DFT results

Within PBEsol+SOC, Re3N [P-6m2] is found to have a density of states within about 0.2 eV of the Fermi energy of 0.441 states/eV per atom.

V2SSe2Te [P3m1] was studied in r2SCAN+rVV10, where its density of states within about 0.2 eV of the Fermi energy equals 0.553 states/eV per atom, its spin polarization near the Fermi level equals 79.23 % and its largest on-site spin moment equals 1.483 Bohr magnetons.

Within OFR2, Mn2AlGe [I4mm] is found to have a density of states within about 0.2 eV of the Fermi energy of 0.628 states/eV per atom and a ⟨v_F⟩ of 1.993 10⁵ m/s.

Within r2SCAN, Cd5Zn [P-6m2] (with the lattice vectors of Mg5Zn) is found to have a density of states within about 0.2 eV of the Fermi energy of 0.353 states/eV per atom, a directionally averaged bare plasma frequency of 8.151 eV, an in-plane Drude plasma frequency of 7.549 eV, an ω_p ∥ c of 9.238 eV, a direction-averaged ρλ of 9.870 10⁻¹⁶ Ω m² and a basal-plane resistivity scaling figure of merit (ρ_0λ) of 10.94 10⁻¹⁶ Ω m².

Lu2PtO2 [I4/mmm] (with the lattice vectors of La2PtO2) was studied in TASK, where its density of states within about 0.2 eV of the Fermi energy equals 0.023 states/eV per atom.

Within r2SCAN+rVV10, KCoTe2 [R3m] (with the lattice vectors of KCoSe2) is found to have a density of states within about 0.2 eV of the Fermi energy of 0.289 states/eV per atom and a ⟨v_F⟩ of 2.276 10⁵ m/s.

Within r2SCAN+rVV10, Hf2Ti2Ru [R-3m] is found to have a density of states within about 0.2 eV of the Fermi energy of 0.602 states/eV per atom.

LaAu2Cd [Fm-3m] was studied in WC, where its density of states within about 0.2 eV of the Fermi energy equals 0.757 states/eV per atom and its ⟨v_F⟩ equals 5.679 10⁵ m/s.

Ti6InBi [P-6m2] was studied in LDA, where its density of states within about 0.2 eV of the Fermi energy equals 1.157 states/eV per atom.

MnAu2Ga [Fm-3m] was studied in HSE06, where its density of states within about 0.2 eV of the Fermi energy equals 0.282 states/eV per atom, its spin polarization near the Fermi level equals -18.86 % and its largest on-site spin moment equals 4.485 Bohr magnetons.

LuScSe2 [R3m] was studied in r2SCAN, where its density of states within about 0.2 eV of the Fermi energy equals 0.322 states/eV per atom, its ⟨v_F⟩ equals 3.070 10⁵ m/s, its directionally averaged bare plasma frequency equals 2.022 eV, its ω_p ∥ c equals 1.767 eV, its direction-averaged ρλ equals 43.72 10⁻¹⁶ Ω m² and its basal-plane resistivity scaling figure of merit (ρ_0λ) equals 40.27 10⁻¹⁶ Ω m².

Within BLYP, Zr2PdN [R3m] (with the lattice vectors of Ti2PdN) is found to have a density of states within about 0.2 eV of the Fermi energy of 0.512 states/eV per atom and a ⟨v_F⟩ of 3.619 10⁵ m/s.

Within PBEsol, La5Ag [P4/mmm] ((110)-plane biaxial strain: +2%) is found to have a density of states within about 0.2 eV of the Fermi energy of 1.437 states/eV per atom, a strain energy of 3.971 meV atom⁻¹ and a ⟨σ_∥⟩ (tension positive) of 0.914 GPa.

Within r2SCAN, CaCu4As2 [R-3m] is found to have a density of states within about 0.2 eV of the Fermi energy of 0.189 states/eV per atom.

Within HSE06, Ge2SiC [Pmm2] is found to have a density of states within about 0.2 eV of the Fermi energy of 0.192 states/eV per atom and a ⟨v_F⟩ of 9.883 10⁵ m/s.

Within LDA, BaSrPdAg [F-43m] is found to have a density of states within about 0.2 eV of the Fermi energy of 0.532 states/eV per atom and a ⟨v_F⟩ of 5.582 10⁵ m/s.

Within PBEsol, Mo2Al [I4/mcm] is found to have a density of states within about 0.2 eV of the Fermi energy of 0.746 states/eV per atom, a VRH shear modulus G of 97.92 GPa, an E_VRH of 253.7 GPa, an elastic modulus C11 of 317.9 GPa, an elastic modulus C12 of 177.3 GPa and an elastic modulus C13 of 128.8 GPa.

Within HSE12s, NiAuSn [I4/mmm] is found to have a density of states within about 0.2 eV of the Fermi energy of 0.415 states/eV per atom.

Within SG4, TaSn [I4/mmm] (with the lattice vectors of VSn) is found to have a density of states within about 0.2 eV of the Fermi energy of 0.802 states/eV per atom and a ⟨v_F⟩ of 3.967 10⁵ m/s.

Within rev-vdW-DF2, BaGe3Si [I4mm] is found to have a density of states within about 0.2 eV of the Fermi energy of 0.391 states/eV per atom.

Within WC, ScPdCuGe2 [I-4m2] is found to have a density of states within about 0.2 eV of the Fermi energy of 0.360 states/eV per atom.

Au2In3Sn [P-4m2] was studied in r2SCAN-L, where its density of states within about 0.2 eV of the Fermi energy equals 0.316 states/eV per atom.

Experimentally, MnRh (tetragonal CuAu (L1_0) type, P4/mmm) has an ordered moment of 2.3 μB (for Mn, 77 K, neutron diffraction). Within r2SCAN, B2 MnRh is found to have a density of states within about 0.2 eV of the Fermi energy of 0.817 states/eV per atom, a ⟨v_F⟩ of 4.076 10⁵ m/s, a spin polarization near the Fermi level of 68.15 % and a largest on-site spin moment of 3.764 Bohr magnetons.

Mn2CoGa [F-43m] ((001)-plane biaxial strain: +3.6%) was studied in PBEsol (remark: doubtful), where its density of states within about 0.2 eV of the Fermi energy equals 0.360 states/eV per atom, its ⟨v_F⟩ equals 1.658 10⁵ m/s, its spin polarization near the Fermi level equals 55.95 %, its largest on-site spin moment equals 2.725 Bohr magnetons, its strain energy equals 21.08 meV atom⁻¹ and its ⟨σ_∥⟩ (tension positive) equals 8.170 GPa.

Nb2Cr3Mo [R-3m] was studied in r2SCAN+SOC, where its density of states within about 0.2 eV of the Fermi energy equals 1.058 states/eV per atom.

Within PBEsol, RbCd4P2Bi [R-3m] is found to have a density of states within about 0.2 eV of the Fermi energy of 0.146 states/eV per atom.

Ag2CuSiSSe3 [Cm] was studied in LDA, where its density of states within about 0.2 eV of the Fermi energy equals 0.638 states/eV per atom.

Bi3AlO [Pm-3m] was studied in vdW-DF3-opt1, where its density of states within about 0.2 eV of the Fermi energy equals 0.663 states/eV per atom, its elastic modulus C11 equals 100.3 GPa, its elastic modulus C12 equals 47.75 GPa and its elastic modulus C44 equals -9.05 GPa.

Within HSE06, Ga3AlN3Sb [R3m] (remark: doubtful) is found to have a density of states within about 0.2 eV of the Fermi energy of 0.112 states/eV per atom.

Within r2SCAN, LaNi4Zn2 [I4/mmm] is found to have a density of states within about 0.2 eV of the Fermi energy of 0.679 states/eV per atom.

SrPtSi3 [I4mm] was studied in PBEsol, where its density of states within about 0.2 eV of the Fermi energy equals 0.300 states/eV per atom, its VRH shear modulus G equals 56.09 GPa, its E_VRH equals 143.5 GPa, its elastic modulus C11 equals 170.9 GPa, its elastic modulus C12 equals 65.67 GPa and its elastic modulus C13 equals 79.99 GPa.

ZrNbW2Ge2 [P4mm] was studied in TM, where its density of states within about 0.2 eV of the Fermi energy equals 0.661 states/eV per atom.